Calculations on Ca2La4Ge2ON (space group I4/mmm) with DFT-r2SCAN (remark: without LO-TO splitting) yield a highest zone-center phonon of 391 cm-1.

Calculations on Ta$_{6}$O (space group C2/m, #12) with DFT-r2SCAN (remark: without LO-TO splitting) yield a highest zone-center phonon of 645 cm-1.

With DFT-PBEsol, we obtain for TiSiC$_{2}$ (space group P$\bar{4}$m2, #115) (P = 5 GPa) (remark: without LO-TO splitting) a highest zone-center phonon of 782 cm-1.

With DFT (LDA), we obtain for Sn2ZrSe6 (space group R-3) (remark: without LO-TO splitting) a highest zone-center phonon of 242 cm-1.

With PET-MAD-S 1.6 (machine-learned potential), we obtain for Cd$_{3}$MgSeTe$_{3}$ (space group R3m, #160) (remark: without LO-TO splitting) a highest zone-center phonon of 273 cm-1.

Calculations on C16 Zr2Ni (space group I4/mcm) with DFT-PBEsol (remark: without LO-TO splitting) yield a highest zone-center phonon of 226 cm-1.

With DFT-PBEsol, we obtain for AlLuO$_{3}$ (space group P2$_{1}$/m, #11) (remark: without LO-TO splitting) a highest zone-center phonon of 781 cm-1.

Calculations on Ba2P (space group Pnnm) with DFT-HSE06 (remark: without LO-TO splitting) yield a highest zone-center phonon of 189 cm-1.

Calculations on GaSbO$_{4}$ (space group C2/m, #12) with DFT-PBEsol (remark: without LO-TO splitting) yield a highest zone-center phonon of 892 cm-1.

Calculations on La4Y2O9 (space group P3m1) with DFT-r2SCAN (remark: without LO-TO splitting) yield a highest zone-center phonon of 559 cm-1.

With DFT-PBEsol, we obtain for CuAuSb$_{2}$ (space group Amm2, #38) (remark: without LO-TO splitting) a highest zone-center phonon of 194 cm-1.

Calculations on LiZr$_{2}$Mg$_{2}$ (space group I4/mmm, #139) with HSE12 (remark: doubtful: it relaxed to a cell whose proportions differ from the given one's by over 8%; without LO-TO splitting) yield a highest zone-center phonon of 443 cm-1.